r²SCAN on r²SCAN+rVV10 geometries predicts that a surface Al atom (bonded to 5 O; 1.6 Å below the adsorbate-free surface's top heavy atom) beside reacted MoF6 (split into F4Mo (on Al and O) and 2 × F (on Al)) on bare, unpassivated (0001) surface of the α polymorph of Al2O3 (surface coverage 0.73 nm⁻²) (remark: other products may be lower) has a Bader charge on Al in the ground state of 2.50 e and a net Bader charge of the core-ionized aluminum atom, core-hole charge included of 2.94 e.
r²SCAN on r²SCAN+rVV10 geometries predicts that a surface Al atom (bonded to 6 Ni and 4 Al, and to F of the adsorbate; 0.1 Å above the adsorbate-free surface's top heavy atom) beside intact adsorbed TiF4 on clean NiAl(110) surface (surface coverage 1.08 nm⁻²) has a Bader charge on Al in the ground state of 1.77 e and a net Bader charge of the core-ionized aluminum atom, core-hole charge included of 0.39 e.
r2SCAN gives an extra Al atom in hydrogenated amorphous silicon carbonitride (SiCN:H) with 39% H (charge +1, mean over cells' lowest sites) (remark: the glass is a bond-switching model) a QB(Al) of 2.44 e and a total magnetic moment of 0 Bohr magnetons.
r²SCAN on r²SCAN+rVV10 geometries predicts that a surface Al atom (bonded to 6 Ru and 3 Al, and to O of the adsorbate; level with the adsorbate-free surface's top heavy atom) beside reacted HCOOH (split into CHO2 (on Al and Ru) and H (on Ru)) on clean RuAl(110) surface (surface coverage 1.00 nm⁻²) (remark: other products may be lower) has a Bader charge on Al in the ground state of 1.99 e and a net Bader charge of the core-ionized aluminum atom, core-hole charge included of 0.80 e.
r2SCAN gives the V_O defect in rhombohedral LaAlO3 (charge +2, atom: Al with 5 O at 1.77 to 1.86 Å, 2.1 Å from the defect) a ground-state Bader charge of Al of 2.48 e and a Bader charge difference Δq of Al (defective minus pristine crystal) of -0.04 e.
r2SCAN gives the Si_N defect in AlN (charge state -1) a mean QTAIM charge q(Al) of 4 atoms 2.2 Å from the centre of the defect of 2.30 e, a Bader partial charge q on one aluminum atom lying 2.9 Å from the defect center of 2.40 e and a mean QTAIM charge q(N) of 10 atoms 3.2 Å from the centre of the defect of -2.41 e.
r2SCAN predicts that interstitial Al in amorphous Si4O5N2 (q = +1, mean over supercells) (remark: a learned potential made the glass) has a Bader charge on the aluminum (Al) atom at the migration transition state of 1.82 e, a net spin moment at the migration saddle point of 0 Bohr magnetons, a nearest-neighbour distance of Al at the migration saddle point of 1.91 Å and a deformation energy of the glass at the diffusion transition state of 6.40 eV.
r2SCAN gives amorphous Ta36Si14N50 with one Ta atom replaced by Al (unweighted average over sites) (remark: a learned potential made the glass) a QB(Al) of 2.41 e, an atoms-in-molecules (AIM) volume of Al of 3.9 Å^3, an Al magmom of 0.0 Bohr magnetons and a dNN of Al of 1.93 Å.
r²SCAN on r²SCAN+rVV10 geometries gives an Al atom (bonded to 2 C and Cl, and to O of the surface) of intact adsorbed AlMe2Cl on hydroxylated MgO(111), with 13.1 bridging OH per nm² (coverage 1.09 per nm²) a Bader charge on Al in the ground state of 2.35 e, a net Bader charge of the core-ionized aluminum atom, core-hole charge included of 2.48 e and an increase in the adsorbate's Bader electron population with the core hole (an overestimate of the charge transfer) of 0.17.
r²SCAN on r²SCAN+rVV10 geometries gives an Al atom (bonded to 2 C and Cl) of intact adsorbed AlMe2Cl on bare Al(111) (coverage 0.91 per nm²) a Bader charge on Al in the ground state of 1.97 e, a net Bader charge of the core-ionized aluminum atom, core-hole charge included of 1.33 e and an increase in the adsorbate's Bader electron population with the core hole (an overestimate of the charge transfer) of 1.21.
r2SCAN predicts that the (F_i + Al_Hf) complex in monoclinic HfO2 (charge -2, on the O site with 3 Hf at 2.04 to 2.14 Å, atom: Al with 5 O at 1.83 to 2.13 Å, part of the defect) has a ground-state Bader charge of Al of 2.50 e.